DFT results

r2SCAN predicts that a (11-20)-oriented surface of Cu2CeLiP2 in P-3m1 (film thickness 4.0 Å) has a highest spin magnetic moment among all atomic sites of 0.947 μ_B. HSE12 predicts that a (101)-oriented surface of Co5Fe in P4/mmm (film thickness 14.3 Å) has a highest spin magnetic moment among all atomic sites of 3.330 μ_B. HISS predicts that the (010) surface of MnGa2O4 in C2/m (6.0 Å film) (remark: not the ground state) has a highest spin magnetic moment among all atomic sites of 4.399 μ_B. r²SCAN+D3(BJ) predicts that ZrVI6 in P-31m (remark: not the ground state) has a highest spin magnetic moment among all atomic sites of 2.647 μ_B. r2SCAN gives a neutral scandium interstitial in ScRbCs2At6 in Fm-3m (30-atom simulation cell) (remark: doubtful) a highest spin magnetic moment among all atomic sites of 0.893 μ_B. r2SCAN gives the (10-10) surface of MnSe in P63mc (10.8 Å film) (remark: not the ground state) a highest spin magnetic moment among all atomic sites of 4.490 μ_B. r²SCAN+rVV10 predicts that RuCoSr3O6 in R-3c has a highest spin magnetic moment among all atomic sites of 2.638 μ_B. PBEsol+SOC predicts that rhombohedral NdOF in R-3m has a highest spin magnetic moment among all atomic sites of 2.791 μ_B and a magnitude of the largest atomic orbital magnetic moment of 2.175 μ_B.